We ran r2SCAN on Sc6Ge5 [Ibam] and found that its interband ε2 (3 eV) is 13 and its interband ε2 (5 eV) is 10.

We ran r2SCAN on tetragonal Cr1 N1 Nb1 [P4/nmm, tetragonal] and found that its interband ε2 (0.5 eV) is 34, its interband ε2 (0.75 eV) is 25, its interband ε2 (1 eV) is 16, its interband ε2 (1.25 eV) is 16, its interband ε2 (1.5 eV) is 14 and its interband ε2 (2 eV) is 18.

When tetragonal Ni2 P2 Y1 [I4/mmm, tetragonal] is calculated with r2SCAN, the interband ε2 (3 eV) is 12 and the interband ε2 (5 eV) is 7.4.

When tetragonal Ag2 Cu1 Zn1 [P4mm, tetragonal] is calculated with r2SCAN, the interband ε2 (0.5 eV) is 19, the interband ε2 (0.75 eV) is 24, the interband ε2 (1 eV) is 24, the interband ε2 (1.25 eV) is 14, the interband ε2 (1.5 eV) is 9.2 and the interband ε2 (2 eV) is 2.7.

We ran r2SCAN on cubic Au1 Pt3 [Pm-3m, cubic] and found that its interband ε2 (3 eV) is 10 and its interband ε2 (5 eV) is 4.5.

We ran r2SCAN on orthorhombic Mg8 Ni1 Sn2 [Immm, orthorhombic] and found that its interband ε2 (0.5 eV) is 29, its interband ε2 (0.75 eV) is 32, its interband ε2 (1 eV) is 24, its interband ε2 (1.25 eV) is 30, its interband ε2 (1.5 eV) is 42 and its interband ε2 (2 eV) is 43.

We ran r2SCAN on CaIrAs [P213] and found that its interband ε2 (0.5 eV) is 20, its interband ε2 (0.75 eV) is 23, its interband ε2 (1 eV) is 29, its interband ε2 (1.25 eV) is 25, its interband ε2 (1.5 eV) is 16 and its interband ε2 (2 eV) is 18.

We ran r2SCAN on orthorhombic Nb2 P5 [Pnma, orthorhombic] and found that its interband ε2 (0.5 eV) is 34, its interband ε2 (0.75 eV) is 16, its interband ε2 (1 eV) is 12, its interband ε2 (1.25 eV) is 12, its interband ε2 (1.5 eV) is 12 and its interband ε2 (2 eV) is 15.

When CaRh2Ga [P63/mmc] is calculated with r2SCAN, the interband ε2 (0.5 eV) is 71, the interband ε2 (0.75 eV) is 52, the interband ε2 (1 eV) is 46, the interband ε2 (1.25 eV) is 34, the interband ε2 (1.5 eV) is 31 and the interband ε2 (2 eV) is 18.

We ran r2SCAN on tetragonal Ga4 La2 Pd3 Sc1 [P-4m2, tetragonal] and found that its interband ε2 (0.5 eV) is 78, its interband ε2 (0.75 eV) is 51, its interband ε2 (1 eV) is 42, its interband ε2 (1.25 eV) is 26, its interband ε2 (1.5 eV) is 25 and its interband ε2 (2 eV) is 13.

We ran r2SCAN on rhombohedral Ag6 Ga3 Sr2 [R-3c, rhombohedral] and found that its interband ε2 (0.5 eV) is 57, its interband ε2 (0.75 eV) is 54, its interband ε2 (1 eV) is 55, its interband ε2 (1.25 eV) is 41, its interband ε2 (1.5 eV) is 30 and its interband ε2 (2 eV) is 20.

We ran r2SCAN on rhombohedral Al1 Au2 In1 [R-3m, rhombohedral] and found that its interband ε2 (0.5 eV) is 108, its interband ε2 (0.75 eV) is 60, its interband ε2 (1 eV) is 38, its interband ε2 (1.25 eV) is 29, its interband ε2 (1.5 eV) is 31 and its interband ε2 (2 eV) is 20.